adsorbate-free Cu (111) facet, surface Cu atom (bonded to 9 Cu, and to Al of the adsorbate; level with the adsorbate-free surface's top heavy atom; one of 3 alike) beside reacted Al2Cl6 (split into Al2Cl5 (on Cu) and Cl (on Cu)), adsorbed at a surface density of 1.14 × 10¹⁴ per cm² / r2SCAN on r2SCAN+rVV10 geometries (remark: other products may be lower) / Bader charge of Cu (ground state) -0.06 e / Bader charge of Cu (with the core hole, counting its charge) 0.47 e / range of the initial-state Cu 2p3/2 shifts over the like atoms (highest less lowest) 0.50 eV